With r2SCAN+rVV10, we obtain for the 8-formula-unit anatase TiO2 cell containing 1 Y_Ti and 1 Cl_O (lowest-energy configuration found, zero stress, space group Cm, ideal anatase axes with a ≤ b) (remark: not checked against measurements; functionals give different space groups; includes local shifts around the defects) a site-averaged Ti polar displacement δa of 0.000 Å, a mean Ti polar displacement ⟨ub⟩ of 0.055 Å and an average Ti polar off-centering along c of 0.014 Å. With r2SCAN+rVV10, we obtain for TiO2:La (rutile, 2 La_Ti + 1 V_O in 8 f.u.) (lowest-energy config. found, fully strained (101) epi film on SnO2, SG P1, ideal rutile a, b, c axes) (remark: not checked against measurements; the rutile cell is probably only metastable; the rutile cell is partly reconstructed; for one orientation of the dopants; undoped rutile TiO2 comes out much too soft; includes local shifts around the defects) a site-averaged Ti polar displacement δa of 0.009 Å, a mean Ti polar displacement ⟨ub⟩ of 0.010 Å, an average Ti polar off-centering along c of 0.068 Å and an ionic polarization calculated from formal charges of 11.8 μC/cm². Calculations on RP-phase Sr2TiO4 co-doped with 2 K at the Sr site and 2 Ta at the Ti site per 4 f.u. (lowest arrangement found, stress-free, space group P4mm, the ideal Ruddlesden-Popper cell's axes a ≤ b) with LDA (remark: not checked against measurements; functionals disagree on whether it's polar; its symmetry isn't settled; includes local shifts around the defects) yield a site-averaged Ti polar displacement δa of 0.000 Å, a mean Ti polar displacement ⟨ub⟩ of 0.000 Å and an average Ti polar off-centering along c of 0.028 Å. With LDA, we obtain for rutile TiO2 with 2 La for Ti and 2 F for O in 8 formula units (lowest arrangement found, stress-free, space group P1, the ideal rutile cell's axes a ≤ b) (remark: not checked against measurements; the rutile cell is partly reconstructed; undoped rutile TiO2 comes out much too soft; includes local shifts around the defects) a site-averaged Ti polar displacement δa of 0.004 Å, a mean Ti polar displacement ⟨ub⟩ of 0.031 Å, an average Ti polar off-centering along c of 0.018 Å and an ionic polarization calculated from formal charges of 6.4 μC/cm². Calculations on Zr-substituted perovskite SrTiO3 (1 Zr on Ti sites per 4 formula units) (coherent epitaxial (001) film on SrVO3 substrate, space group P4, axes apc ≤ bpc) with LDA (remark: not checked against measurements; for one orientation of the dopants; omits the quantum motion that keeps real SrTiO3 non-polar; includes local shifts around the defects) yield a site-averaged Ti polar displacement δa of 0.000 Å, a mean Ti polar displacement ⟨ub⟩ of 0.000 Å and an average Ti polar off-centering along c of 0.118 Å. Calculations on the 8-formula-unit SrTiO3 perovskite supercell with 1 La substituted for Sr and 1 N for O (most favorable arrangement found, cell and ions relaxed, space group P1, referred to pseudo-cubic axes a ≤ b ≤ c) with PBEsol (remark: not checked against measurements; functionals disagree on whether it's polar; omits the quantum motion that keeps real SrTiO3 non-polar; includes local shifts around the defects) yield a site-averaged Ti polar displacement δa of 0.026 Å, a mean Ti polar displacement ⟨ub⟩ of 0.039 Å and an average Ti polar off-centering along c of 0.038 Å. Calculations on rutile TiO2 ((100) film clamped to the lattice of MoO2, space group C2, the ideal rutile cell's axes) with LDA (remark: not checked against measurements; one mode may be slightly unstable; undoped rutile TiO2 comes out much too soft) yield a site-averaged Ti polar displacement δa of 0.000 Å, a mean Ti polar displacement ⟨ub⟩ of 0.000 Å, an average Ti polar off-centering along c of 0.000 Å and an ionic polarization calculated from formal charges of 0.1 μC/cm². With LDA, we obtain for TiO2:Al (rutile, 2 Al_Ti + 1 V_O in 16 f.u.) (lowest-energy config. found, fully strained (101) epi film on MoO2, SG P1, ideal rutile a, b, c axes) (remark: not checked against measurements; the rutile cell can't hold a distortion that may lower it; for one orientation of the dopants; undoped rutile TiO2 comes out much too soft; includes local shifts around the defects) a site-averaged Ti polar displacement δa of 0.003 Å, a mean Ti polar displacement ⟨ub⟩ of 0.017 Å and an average Ti polar off-centering along c of 0.048 Å. With PBEsol, we obtain for perovskite BaTiO3:Y,Nb (1 Y_Ti + 1 Nb_Ti per 8 f.u.) (lowest-energy config. found, stress = 0, SG Cm, pseudocubic a ≤ b ≤ c) (remark: not checked against measurements; includes local shifts around the defects) a site-averaged Ti polar displacement δa of 0.106 Å, a mean Ti polar displacement ⟨ub⟩ of 0.106 Å and an average Ti polar off-centering along c of 0.182 Å. Calculations on perovskite SrTiO3 ((001) film at 0% biaxial strain, space group Cc, pseudocubic axes a ≤ b) with r2SCAN+rVV10 (remark: not checked against measurements; functionals disagree on how polar it is; its symmetry isn't settled; omits the quantum motion that keeps real SrTiO3 non-polar) yield a site-averaged Ti polar displacement δa of 0.037 Å, a mean Ti polar displacement ⟨ub⟩ of 0.037 Å and an average Ti polar off-centering along c of 0.034 Å. With PBEsol, we obtain for Zr-substituted perovskite SrTiO3 (1 Zr on Ti sites per 4 formula units) (biaxially strained (001) film, ε = 0%, space group P1, pseudo-cubic frame with a ≤ b) (remark: not checked against measurements; for one orientation of the dopants; omits the quantum motion that keeps real SrTiO3 non-polar; includes local shifts around the defects) a site-averaged Ti polar displacement δa of 0.067 Å, a mean Ti polar displacement ⟨ub⟩ of 0.065 Å and an average Ti polar off-centering along c of 0.091 Å. Calculations on RP Ba2TiO4 ((001) film at 0% biaxial strain, space group Fmm2, the ideal Ruddlesden-Popper cell's axes a ≤ b) with PBEsol (remark: not checked against measurements; functionals disagree on whether it's polar) yield a site-averaged Ti polar displacement δa of 0.053 Å, a mean Ti polar displacement ⟨ub⟩ of 0.053 Å and an average Ti polar off-centering along c of 0.000 Å. With r2SCAN+rVV10, we obtain for TiO2:Y (rutile, 2 Y_Ti + 1 V_O in 8 f.u.) (film orientation: (001), biaxial strain: -2%, configuration: lowest-energy found, space group: Imm2, axes: ideal rutile (a ≤ b)) (remark: not checked against measurements; undoped rutile TiO2 comes out much too soft; includes local shifts around the defects) a site-averaged Ti polar displacement δa of 0.082 Å, a mean Ti polar displacement ⟨ub⟩ of 0.082 Å, an average Ti polar off-centering along c of 0.000 Å and an ionic polarization calculated from formal charges of 12.0 μC/cm². Calculations on the 4-formula-unit SrTiO3 perovskite supercell with 1 La substituted for Sr and 1 Al for Ti (configuration: lowest energy found, film orientation: (001), biaxial strain: 0%, space group: P1, axes: pseudocubic with a ≤ b) with LDA (remark: not checked against measurements; for one orientation of the dopants; omits the quantum motion that keeps real SrTiO3 non-polar; includes local shifts around the defects) yield a site-averaged Ti polar displacement δa of 0.002 Å, a mean Ti polar displacement ⟨ub⟩ of 0.013 Å and an average Ti polar off-centering along c of 0.005 Å. With r2SCAN+rVV10, we obtain for the 16-formula-unit anatase TiO2 cell containing 1 Ta_Ti and 1 N_O (zero-stress geometry in Pm, lowest-energy atomic arrangement found, directions of the perfect anatase cell, taking a ≤ b) (remark: not checked against measurements; includes local shifts around the defects) a site-averaged Ti polar displacement δa of 0.000 Å, a mean Ti polar displacement ⟨ub⟩ of 0.001 Å, an average Ti polar off-centering along c of 0.013 Å and an ionic polarization calculated from formal charges of 2.1 μC/cm². Calculations on a rutile (101) TiO2/SiO2 SL (1/3 cation-layer stacking, stress-free, P21 symmetry, ideal rutile axes) with PBEsol (remark: not checked against measurements; functionals disagree on how polar it is; undoped rutile TiO2 comes out much too soft) yield a site-averaged Ti polar displacement δa of 0.000 Å, a mean Ti polar displacement ⟨ub⟩ of 0.113 Å and an average Ti polar off-centering along c of 0.000 Å.